Calculations on CH3N(CH3)CHCH2 adsorbed on the Al-terminated NiAl(100) surface with optB88-vdW//rev-vdW-DF2 (remark: the same calculation in rev-vdW-DF2 missed its lab check on binding energies) yield a ΔG of adsorption at 200 °C and a pressure of 10 Pa, harmonic adsorbate model of -1.02 eV, a ΔG of adsorption at 300 °C and a pressure of 10 Pa, harmonic adsorbate model of -0.72 eV and a ΔG of adsorption at 400 °C and a pressure of 10 Pa, harmonic adsorbate model of -0.41 eV.
With PBEsol on r2SCAN geometries, we obtain for one additional Sc atom in an sp²-bonded amorphous BN network (averaged over the lowest-energy site in each cell) (remark: not checked against measurements; the glass is a bond-switching model; charge or spin leaves the guest in some cells; the guest binds to a flaw of the glass in some cells; this method may prefer other sites; inside a band) a (3+/2+) triple donor level above the valence band of -1.03 eV.
With transition-state theory on r2SCAN+rVV10, we obtain for the reaction Hf-O + NH3 → Hf-NH2 + H-O of one molecule with one Hf-O bond in HfAl2O5 (amorphous) (one representative bond of length 2.12 Å between the attacked Hf (bound to 6 O) and the departing O (bound to 2 Al and 1 Hf, at 117° and 132° to the bond)) (remark: not checked against measurements; a learned potential made the glass; other bonds change too; may be several orders of magnitude too high; the search is unsure in glasses with a metal; the attacked bond doesn't fully break; no tunnelling or back reaction) a log10 per-bond rate (s⁻¹, equilibrated with 1 bar of gas, 25 °C) of -38.0.
Calculations on the gas-phase reaction Hf(CH3O)(MeCp)2(CH3) + B(OH)(OSiH3)2 → Hf(OB(OSiH3)2)(CH3O)(MeCp)2 + CH4 (second reactant: a molecular model of boron's hydroxyl; surface modeled: silica) with ωB97M-V//ωB97X-D3(BJ) (remark: not checked against measurements; another of the model's groups binds in the highest saddle, which may lie too low) yield an enthalpy barrier at 298 K with respect to the free reactants on the singlet potential energy surface of 10.8 kJ/mol.
Calculations on the transition state of the gas-phase protolysis Sn(N(CH3)2)4 + CH3OH → Sn(N(CH3)2)3(CH3O) + HN(CH3)2 (singlet path) with ωB97X-D3(BJ) yield a bond-breaking Sn···N distance of 2.15 angstrom, a MBO of the breaking Sn–N bond of 0.61, a bond-breaking H···O distance of 1.22 angstrom, a MBO of the breaking H–O bond of 0.49, a r(Sn–O) for the bond being formed of 2.33 angstrom and a Mayer bond order of the forming Sn-O bond of 0.45.
With HSE06 on r2SCAN geometries, we obtain for a Zn atom (bonded to 4 O; 3.45 Å from the defect) at an O vacancy (charge 0; the missing O was bonded to 1 In and 3 Zn; nearest metals Zn at 1.6 Å, In at 1.6 Å, Zn at 2.2 Å, Zn at 2.8 Å and In at 3.3 Å) in a-InZnO (In:Zn = 1:2) (remark: such values missed their lab check; a learned potential made the glass; it may ionize in a larger cell; the sign means little, as η is near 1) a ⁶⁷Zn quadrupole coupling C_Q (eQV_zz/h) of -10.0 MHz.
Calculations on the reaction Co(tmeda)Cl2* → Co(tmeda)Cl* + Cl* on Co/Si-terminated CoSi2(110) (tmeda: tetramethylethylenediamine) with RPBE//rev-vdW-DF2 (remark: this method puts whole depositions too far uphill) yield a reaction energy at infinite separation of the adsorbed species of -0.85 eV.
Calculations on the reaction Mo(CH2CHCH2)Cp(CO)2* → Mo(cyclo[CCHCHCHCH])(CH2CHCH2)(CO)2* + H* on Mo(110) precovered with 11.4 O per nm² (surface cell area 1.75 nm²) with r2SCAN+rVV10//rev-vdW-DF2 (remark: the same calculation in rev-vdW-DF2 missed its lab check on clean surfaces' barriers; the layer rearranges into a higher form than its reference, and a lower one may exist; the layer has a lower arrangement that the search missed) yield an Ea from the adsorbed reactant of 2.03 eV.
Calculations on the gas-phase protolysis TaH3Cp2 + PH3 → TaH3(PH2)Cp + CpH with transition-state theory with Eckart tunneling on r2SCAN-D4//ωB97X-D3(BJ) (remark: the same calculation in ωB97M-V missed its lab check on rates) yield a log10 of the high-pressure-limit rate constant (cm³ molecule⁻¹ s⁻¹) at 100 °C of -41.8, a log10 of the high-pressure-limit rate constant (cm³ molecule⁻¹ s⁻¹) at 200 °C of -35.7, a log10 of the high-pressure-limit rate constant (cm³ molecule⁻¹ s⁻¹) at 300 °C of -31.7 and a log10 of the high-pressure-limit rate constant (cm³ molecule⁻¹ s⁻¹) at 400 °C of -28.8.
With DD-r2SCAN, we obtain for ruthenium on the indium site in ZB indium monophosphide (total magnetic moment 0 μB for q = +1 and 1 μB for q = 0) (remark: such values missed their lab check) an emission FWHM at 0 K for electron capture in charge state +1 of 0.14 eV and a luminescence band width at 0 K for capture of a hole by the defect with charge 0 of 0.14 eV.
Calculations on iridium on the germanium site in ordered GeSe0.25S0.75 (P-1, No. 2) (ordered alloy, host site 2i (neighbors: 2 × S, 1 × Se, ⟨d⟩ = 2.48 Å)) with HSE06 hybrid DFT (remark: a charge may not be stable) yield a zero-phonon energy for electron capture at a centre of charge 0 of 0.84 eV, a reorganisation energy λ for electron capture by a centre of charge 0 of 0.33 eV, a ⟨ħω⟩ (e⁻ capture, initial q = 0) of 23 meV, a lower bound on the HR factor for electron capture at charge 0 of 14.2, a configuration-coordinate crossing-point barrier for electron capture by the 0 charge state of 0.20 eV and a luminescence band maximum for radiative capture of an electron by the defect with charge 0 of 0.51 eV.
With optB88-vdW//rev-vdW-DF2, we obtain for RhCl3 on the (111) surface of rhodium precovered with 7.9 NH species per nm² (surface cell area 1.01 nm²) (remark: the same calculation in rev-vdW-DF2 missed its lab check on clean surfaces; an adsorbed state may be short-lived; it may split as it lands) a change in E_ads with respect to the pristine surface (positive = less strongly bound) of 1.03 eV.
With r2SCAN meta-GGA, we obtain for ZrN (zirconium(III) nitride) (Fm-3m, No. 225) (fully relaxed (111)[-1-12] shear deformation) (remark: past the first instability in r2SCAN) a change in volume when sheared to 21% strain of 2.8 %, a change in volume when sheared to 22.8% strain of 3.5 %, a change in volume when sheared to 24.5% strain of 4.1 %, a change in volume when sheared to 26.2% strain of 4.8 % and a change in volume when sheared to 28% strain of 5.7 %.
With r2SCAN meta-GGA, we obtain for TaAl3 (tantalum trialuminide) (I4/mmm, No. 139) (D0₂₂ structure, uniaxial compression along [110], other stresses relaxed) a lateral strain ε_lat normal to the plane containing the load axis and [001] at 0.8% longitudinal compressive strain of 0.1 %, a lateral strain ε_lat normal to the plane containing the load axis and [001] at 2% longitudinal compressive strain of 0.2 %, a lateral strain ε_lat normal to the plane containing the load axis and [001] at 4% longitudinal compressive strain of 0.4 %, a lateral strain ε_lat normal to the plane containing the load axis and [001] at 6% longitudinal compressive strain of 0.5 %, a lateral strain ε_lat normal to the plane containing the load axis and [001] at 8% longitudinal compressive strain of 0.7 % and a lateral strain ε_lat normal to the plane containing the load axis and [001] at 10% longitudinal compressive strain of 0.9 %.
Calculations on Mn on Ga's site next to a vacancy of Ga in wurtzite GaN (P63mc) (charge 0, spin 5/2, about Cs symmetry, nucleus: N with 3 Ga at 1.92 to 1.93 Å, 3.86 Å from the atom with the most spin, mean of 2 alike) with DD-PBE0 on HSE06 geometries (remark: may be spin-contaminated) yield an isotropic part of the nitrogen-14 hyperfine tensor of 6.63 MHz, a ¹⁴N anisotropic hyperfine constant b (A∥ = a + 2b) of 7.34 MHz, a ¹⁴N quadrupole coupling constant e²qQ/h of 3.91 MHz and a N↑ − N↓ in the atom's Voronoi cell of 0.804 electrons.
With PBEsol with a finer k-mesh on r2SCAN+rVV10 geometries, we obtain for a shorted capacitor of polar (Pca21) ZrO2 (001) between W(110) electrodes (8 cation planes thick, bcc W strained to fit the film, abrupt single-domain model, polarization counted from cubic fluorite, with 1/2 O added for each outermost cation at its top interface, polarized away from the top interface) (remark: not checked against measurements; includes any change in the interface's reconstruction) an energy relative to the stoichiometric interface (O2 reference at 0 K, uncorrected) of -3.92 eV per O added.
Calculations on a complex of fluorine on the oxygen site and aluminum on the hafnium site in ordered Hf0.5Zr0.5O2 (Pc, No. 7) (polar orthorhombic phase, Hf and Zr in alternate (001) planes, charge -1, spin 1/2, on the O site with 2 Hf and 1 Zr at a mean 2.11 Å, about C1 symmetry, nucleus: Zr with 7 O at 2.07 to 2.26 Å, 3.52 Å from the atom with the most spin) with HSE06 hybrid DFT (remark: hardly checked against measurements for such a metal; the orbital term is left out, and may be large; the isotropic part lacks core polarization) yield a Zr-91 spin-dipolar hyperfine constant A_dip (A∥ = A_iso + 2A_dip) of 1.20 MHz.
Calculations on gaseous GaMe3(thf)⁻ (doublet, in loosely held pieces, anion of: trimethyl(tetrahydrofuran)gallium) with ωB97X-D3(BJ) (remark: the ion is at best metastable) yield a zero-point vibrational energy (ZPVE) of 6.088 eV.
Calculations on an O atom (bonded to 3 In and 1 Ga; 3.49 Å from the defect) at an O vacancy (charge 0; the missing O was bonded to 4 In; nearest metals In at 1.5 Å, In at 2.2 Å, In at 2.2 Å, In at 2.5 Å and In at 3.7 Å) in a-InGaO (In:Ga = 3:1) with LAK on r2SCAN geometries (remark: such values missed their lab check; a learned potential made the glass; the sign means little, as η is near 1) yield a ¹⁷O C_Q of 1.55 MHz.
Calculations on Co on Zr's site in monoclinic ZrO2 (P21/c) (charge +2, spin 5/2, about C1 symmetry, nucleus: O with 1 Co at 2.18 Å and 2 Zr at 2.25 to 2.30 Å, 2.18 Å from the atom with the most spin) with HSE06 hybrid DFT (remark: a lower, rearranged state exists; the ground state is unsure) yield a site-projected net spin of p character (PAW sphere) of 0.785 electrons.
Calculations on 5-atom Mn cluster on α-cristobalite SiO2(101) with 4.9 F per 100 Å² (best structure from the search, no reaction with the substrate) with rev-vdW-DF2 (remark: the same calculation in r2SCAN+rVV10 missed its lab check; a much lower form may have been missed; rests on an intact structure that is metastable against reacting with the surface; a cluster changed between flat and heaped in this method; the flat form may be barely stable, or a saddle; the flat form isn't level) yield an energy per atom to break the cluster up completely into isolated adatoms on the surface of 1.38 eV, an energy to remove one atom from the cluster as an isolated adatom of 2.73 eV, a mean adsorption energy per atom relative to free atoms (positive = exothermic) of 1.52 eV and a fragmentation energy into adsorbed clusters of 3 and 2 atoms of 3.18 eV.
Calculations on a C atom (in C2H2F3O2; bonded to H, 2 O and C) of reacted CF3COOH (turned into C2H2F3O2 (with H from the slab, on Si)) on H–Si(111) (one Si–H bond per top-layer atom) (coverage = 0.87/nm2) with PBEsol ΔSCF on r2SCAN+rVV10 geometries (remark: not checked against measurements; other products may be lower) yield a C 1s core-level shift (CLS) from the line of C with bonds to 2 O and to C in gas-phase CF3COOH of -3.14 eV.
Calculations on the reaction 1/2 H2(g) → H(surface) on diamond(111), with one H on each top C atom, after adsorbing 13.7 H per nm² (0.88 nm² surface cell) with r2SCAN+rVV10 (remark: this method missed its lab check on metals; a rebuilt layer, which a real surface needn't reach) yield an average reaction energy from zero to this coverage of 0.13 eV and an average ΔE of reaction over the coverage range from 9.1 per nm² to the present coverage of -0.27 eV.
With DFT (PBEsol), we obtain for vacancy-compensated Be-doped Pca2₁ Hf0.5Zr0.5O2, Be on 3.12% of cation sites and vacancies on 1.56% of O sites ((001) film biaxially strained by +2%, one Zr16Hf15BeO63 SQS, P reversal in 32 f.u., lowest path found, path unconstrained) (remark: not checked against measurements; the path passes a structure below both polar states) a ΔEsw (switching barrier) of 13.8 meV per formula unit.